NiRhRuO6 (P-31c) was studied in r2SCAN+U, where its energy of formation equals -1.00 eV per atom.

Within r2SCAN+rVV10 shifted to the HSE06 gap, TlCuRuCl6 (P2_1) is found to have a refractive index at 589 nm (along a) of 0.43, a refractive index at 589 nm (along b) of 0.93 and a refractive index at 589 nm (perpendicular to the ab plane) of 1.66.

CaSc2Pt2 (I4/mmm) was studied in r²SCAN, where its resistivity times mean free path along worst axis equals 19.6 ×10⁻¹⁶ Ω m².

Within r²SCAN, HgB4O6F2 (P-1) is found to have a hole density of states mass of 7.8 m_e, an effective density of valence states at 300 K of 5.5e+20 per cm³ and a distance to the next valence band of 0.01 eV.

Ba2Rh5B4 (Fmmm) was studied in r²SCAN, where its states at the Fermi level per eV per atom of its element (Ba 5d) equals 0.27, its states at the Fermi level per eV per atom of its element (Rh 4d) equals 0.38 and its states at the Fermi level per eV per atom of its element (B 2p) equals 0.46.

Cs2CuBr3Cl (Immm) was studied in HSE06, where its computed band gap equals 0.30 eV.

Y4W2Ge3C3 (C2/c) was studied in r²SCAN, where its states at the Fermi level per eV per atom of its element (Y 4d) equals 0.40, its states at the Fermi level per eV per atom of its element (W 5d) equals 0.71, its states at the Fermi level per eV per atom of its element (Ge 4s) equals 0.025, its states at the Fermi level per eV per atom of its element (Ge 4p) equals 0.26 and its states at the Fermi level per eV per atom of its element (C 2p) equals 0.098.

CaMn2ZrO6 (R3) was studied in r2SCAN+U, where its net moment equals 0.80 μB per atom.